Task: estimate the r2SCAN-D4/SMD//B3LYP-D4 result for aqueous-phase Si–O bond scission by H3PO4 + H3O⁺ in the SiO2 model cluster Si(OH)3-OSi(OH)3 (associative reaction path, 1 M etchant as a preformed complex, 3 added explicit waters) (remark: this method missed its lab check).
Answer: relative Gibbs energy of the pre-reactive complex (25 °C, separated reactants as zero) 5.3 kJ/mol, Gibbs energy of activation for TS1 measured from the separated reactants (Si-O formation and H transfer, 25 °C) 49.1 kJ/mol, ΔG of the adduct intermediate with respect to the separate reactants at 25 °C 25.3 kJ/mol, ΔG(separated reactants → TS2) for Si–O bond cleavage with 2 transfers of H at 25 °C 50.8 kJ/mol and ΔGPC relative to isolated reactants (T = 25 °C) 17.8 kJ/mol

Q: What does LC-ωPBE-D3(BJ)/SMD//B3LYP-D4 give for aqueous-phase Si–Br bond breaking by F⁻ attack on a SiH(SiH3)2–Br cluster representing silicon after halogen etching (plus 3 explicit H2O, etchant conc. 1 M, proceeding associatively) (remark: this method missed its lab check)?
A: The relative Gibbs energy of the pre-reactive complex (25 °C, separated reactants as zero) is 34.9 kJ/mol, the ΔG of the adduct intermediate with respect to the separate reactants at 25 °C is -31.3 kJ/mol and the ΔGPC relative to isolated reactants (T = 25 °C) is -39.6 kJ/mol.

Task: estimate the ωB97M-V/C-PCM//B3LYP-D4 result for HF-induced In–O bond scission in In(OH)2(H2O)-OSi(OH)3 (a cluster representing indium silicate) in water (3 additional explicit waters, etchant concentration 1 mol/L, via initial coordination of the entering group to the metal) (remark: this method missed its lab check; includes the metal's uptake of water; the metal may hold too few waters; forms with a further bridge, which can be much lower, were left out).
Answer: relative Gibbs energy of the pre-reactive complex (25 °C, separated reactants as zero) -38.1 kJ/mol, Gibbs free energy of the first transition state (In-F bond formation) relative to the separated reactants at 25 °C -26.3 kJ/mol, ΔG(INT1) at 25 °C relative to separated reactants (scissile bond intact, incoming non-water ligand coordinated to the metal) -67.7 kJ/mol, G(TS2, 2 H transfers) − G(separated reactants) at 25 °C -39.6 kJ/mol, Gibbs free energy of the second intermediate (bond intact, new non-water ligand on the metal) relative to the separated reactants at 25 °C -51.4 kJ/mol and ΔG(separated reactants → In-O cleavage TS3) at 25 °C -31.6 kJ/mol

Task: estimate the r2SCAN-D4/SMD//B3LYP-D4 result for the Si–O bond-breaking reaction of Si(OH)3-OHf(OH)3 (a molecular model of hafnium silicate) with HF and H3O⁺ acting together in water (associative reaction path, 1 M etchant as a preformed complex, 3 added explicit waters) (remark: this method missed its lab check; includes the metal's uptake of water; the metal may hold too few waters; forms with a further bridge, which can be much lower, were left out).
Answer: relative Gibbs energy of the pre-reactive complex (25 °C, separated reactants as zero) -86.2 kJ/mol, relative Gibbs energy of intermediate 1 (adduct, 25 °C, separated reactants = 0) -59.8 kJ/mol, G(TS2, 2 H transfers) − G(separated reactants) at 25 °C -30.2 kJ/mol, ΔG(separated reactants → adduct Int2) at 25 °C -62.5 kJ/mol, ΔG(separated reactants → Si-O cleavage TS3) at 25 °C -38.0 kJ/mol and ΔGPC relative to isolated reactants (T = 25 °C) -67.4 kJ/mol